{"compound": "TaW", "space_group": "Cmmm, No. 65", "method": "PW91", "average DOS within approximately ±0.2 eV of the Fermi level [states/eV per atom]": 0.740, "Fermi velocity averaged over the Fermi surface [10⁵ m/s]": 6.474}
{"compound": "InGa2PAs2", "space_group": "Imm2, No. 44", "method": "PBE", "volume [A^3/atom]": 24.5}